Simulation summary

Within r2SCAN+SOC, Au2CuAg5 (space group I4/mmm) is found to have an electronic density of states near the Fermi level (within about 0.4 eV) of 0.266 states/eV per atom.

Ni at the Rh position in CsCl-type RhIn (space group Pm-3m) (dopant: Ni, 6.25%) was studied in DFT-PBEsol, where its electronic density of states near the Fermi level (within about 0.4 eV) equals 0.520 states/eV per atom.

Within WC, TiAgZnIn (space group P4mm) is found to have an electronic density of states near the Fermi level (within about 0.4 eV) of 0.599 states/eV per atom.

TaIr3Al2 (space group P4/mmm) was studied in DFT-HSE06, where its electronic density of states near the Fermi level (within about 0.4 eV) equals 0.254 states/eV per atom.

Within DFT-PBEsol, a neutral vacancy on the Sn sublattice (site 2 of 4) in Y3Sn7 (space group Cmmm) (supercell of 30 atoms) is found to have an electronic density of states near the Fermi level (within about 0.4 eV) of 0.459 states/eV per atom.

A neutral Al-on-Ti antisite defect (site 1 of 2) in Ti6CuAl (space group P-6m2) (supercell of 24 atoms) was studied in DFT-PBEsol, where its electronic density of states near the Fermi level (within about 0.4 eV) equals 1.250 states/eV per atom.

Neutral H in an interstitial position in Si11C3 (space group Cm) (supercell of 42 atoms) was studied in DFT-PBEsol, where its electronic density of states near the Fermi level (within about 0.4 eV) equals 0.182 states/eV per atom.

L12 TaCo3 was studied in vdW-DF-cx, where its electronic density of states near the Fermi level (within about 0.4 eV) equals 1.080 states/eV per atom.

Within DFT-r2SCAN, a neutral vacancy on the Co sublattice in CrCoPt2 (space group P4/mmm) (supercell of 32 atoms) is found to have an electronic density of states near the Fermi level (within about 0.4 eV) of 0.798 states/eV per atom, a spin polarization near EF of 26.17 %, a net magnetic moment of the simulation cell (spin only) of 40.38 μ_B and a largest local magnetic moment (spin contribution) of 3.157 μ_B.

Within AM05, Nb2RhCo2 (space group P4/mbm) is found to have an electronic density of states near the Fermi level (within about 0.4 eV) of 0.925 states/eV per atom.

Co2ZrSi2 (space group I4/mmm) was studied in vdW-DF2, where its electronic density of states near the Fermi level (within about 0.4 eV) equals 0.575 states/eV per atom.

SrLa2Cu4Ag2 (space group Amm2) was studied in DFT-PBEsol, where its electronic density of states near the Fermi level (within about 0.4 eV) equals 0.610 states/eV per atom and its mixing enthalpy with respect to P6/mmm SrLa2Cu6 and P6/mmm SrLa2Ag6 equals 15.03 meV atom⁻¹.

A neutral Te-on-Pt antisite defect (site 5 of 5) in PtSeTe (space group P3m1) (supercell of 45 atoms) was studied in HSE06+D3(BJ), where its electronic density of states near the Fermi level (within about 0.4 eV) equals 0.264 states/eV per atom.

In3Te2S2 (space group P-1) was studied in DFT-PBEsol, where its electronic density of states near the Fermi level (within about 0.4 eV) equals 0.258 states/eV per atom.

Within DFT-HSE06, Zr at the Ti position in TiTa2Nb5 (space group I4/mmm) (1 in every 4 substituted) is found to have an electronic density of states near the Fermi level (within about 0.4 eV) of 1.242 states/eV per atom.

FeIrMnAl (space group F-43m) was studied in DFT (LDA), where its electronic density of states near the Fermi level (within about 0.4 eV) equals 1.037 states/eV per atom, its spin polarization near EF equals 20.39 % and its largest local magnetic moment (spin contribution) equals 2.345 μ_B.